First-principles data

| crystal | symmetry | system | method | remark | result |
|---|---|---|---|---|---|
| melt-quenched amorphous InGaZnO4 (quench rate 3 K/ps) | - | Ga atom (bonded to 4 O; to 5 O without the defect; 3.41 Å from the defect) at interstitial H (charge -1; as H on metal; nearest metals Zn at 1.6 Å, In at 1.8 Å, In at 3.4 Å, In at 3.4 Å and Zn at 3.4 Å) | LAK on r2SCAN geometries | such values missed their lab check; a learned potential made the glass; usually not the lowest form at this charge; includes a lasting rearrangement of the glass | quadrupole coupling C_Q of ⁷¹Ga 19.5 MHz |
| monoclinic ZrO2 | - | C–vacancy complex (CO–VO), charge +1, spin 1/2, on the O site with 4 Zr at a mean 2.21 Å and the O site with 3 Zr at a mean 2.09 Å, about C1 symmetry, nucleus: Zr with 6 O at 2.06 to 2.32 Å and 1 C at 2.39 Å, 2.39 Å from the atom with the most spin | r2SCAN on HSE06 geometries | this charge is never the stable one; the sign means little, as η is near 1 | quadrupole coupling eQVzz/h of ⁹¹Zr 26.6 MHz |
| Me-amd/Ru(10-15) adlayer system | - | 1.69 nm² cell, Me-amd: N,N'-dimethylacetamidinate | r2SCAN+rVV10//rev-vdW-DF2 | not checked against measurements; a forced packing, past saturation | mean formation energy per adsorbate (4.7 per nm², against CH4(g), NH3(g) and H2(g)) 4.08 eV |
| zinc-blende GaAs | #216 | vacancy–H complex (Va_{As}–H_{i}), charge +1, spin 1/2, about Cs symmetry, nucleus: As with 4 Ga at 2.45 Å, 6.22 Å from the atom with the most spin | DD-PBE0 on HSE06 geometries | this charge is never the stable one; rough, as it's sensitive to the k-mesh | quadrupole coupling eQVzz/h of ⁷⁵As 8.09 MHz |
| ferroelectric o-phase (Pca21) Hf0.5Zr0.5O2 (001) layer between two grounded Mo (110) contacts | - | 8 cation planes thick, ordered alloy, bcc Mo strained to fit the film, abrupt single-domain model, polarization counted from cubic fluorite, with 1/2 N added for each outermost cation at its top interface, polarized toward the top interface, at the interface that the polarization points toward | r2SCAN+rVV10 | not checked against measurements | greatest height of the film's O beyond its outermost cations 1.25 Å |
| am-In2O3 | - | O atom (neighbours In at 2.12 Å (which has 5 O), In at 2.15 Å (5 O), In at 2.15 Å (4 O), In at 2.52 Å (6 O); 2.73 Å from the defect) at an O vacancy (charge +1; the missing O was bonded to 3 In; nearest metals In at 1.9 Å, In at 2.0 Å, In at 2.9 Å, In at 3.6 Å and In at 3.7 Å) | HSE06 on r2SCAN geometries | not checked against measurements; a learned potential made the glass; it may ionize in a larger cell; this form is never the stable one in HSE06 | isotropic ¹⁷O hyperfine coupling -66.4 MHz; principal ¹⁷O hyperfine value (smallest in size) -58.4 MHz; principal ¹⁷O hyperfine value (middle in size) -58.8 MHz; principal ¹⁷O hyperfine value (largest in size) -82.1 MHz |
| bare Si(001)-2×1 surface | - | reaction H2O(g) → OH* + H* (dissociative adsorption) at neighbouring atoms of two dimers in one row (bare Ge and bare Ge), 2.36 nm² surface cell | r2SCAN+rVV10 | a state with two lone dangling bonds may have a lower, spin-polarized form | zero-point correction to the reaction energy (from the separated reactants to the product) 0.00 eV |
| freestanding (-111)-oriented monoclinic HfO2 (P21/c) thin film with a thickness of 5 cation layers | - | 2 O replaced by NH on each surface per 44 Å² cell | one-shot HSE06 on r2SCAN+rVV10 orbitals and geometries | not checked against measurements; sensitive to the arrangement of H; the k-mesh can miss a band edge | ionisation energy (mean of both faces) 6.22 eV; electron affinity (mean of both faces) 1.10 eV; calculated band gap (counting any surface states) 5.13 eV |
| splitting of a free ReO3Cl molecule into neutral ReO3 and Cl fragments | - | - | B2GP-PLYP-D3(BJ)//ωB97X-D3(BJ) | not checked against measurements | bond dissociation energy at 0 K 4.36 eV |
| TiN(111), with a full layer of O in the places of the next N, and H on one O in three | - | reaction O-H* + Zr(NMe2)4 → O-Zr(NMe2)3* + HNMe2 (Zr(NMe2)4 = tetrakis(dimethylamido)zirconium), 0.93 nm² cell, gas at 10 Pa | transition-state theory on r2SCAN+rVV10 | this method missed its lab check on sticking probabilities; a lower, reacted state exists; from a constrained structure, not a true saddle; with estimated vibrations | log10 of the net rate per site in s⁻¹, ignoring competing reactions (150 °C) 4.2; log10 of the net rate per site in s⁻¹, ignoring competing reactions (250 °C) 4.1; log10 of the net rate per site in s⁻¹, ignoring competing reactions (350 °C) 4.1; log10 of the net rate per site in s⁻¹, ignoring competing reactions (450 °C) 4.1 |
| 4H-SiC | - | O at the C position (OC), 4H polytype, charge +1, spin 1/2, on the hexagonal site of C, about Cs symmetry, nucleus: Si with 4 C at 1.87 to 1.89 Å, 2.89 Å from the atom with the most spin | PBEsol on HSE06 geometries | the isotropic part lacks core polarization | isotropic ²⁹Si hyperfine coupling a -16.5 MHz; axial ²⁹Si hyperfine coupling b (A∥ = a + 2b) -1.44 MHz |
| gaseous InMe(SiH3) | - | name: methyl(silyl)indium | binary-encounter-Bethe (BEB) theory on Hartree-Fock orbitals with an ωB97M-V threshold | not checked against measurements | peak total electron-impact ionization cross section 12.1 Å²; electron energy at the peak of the ionization cross section 64 eV |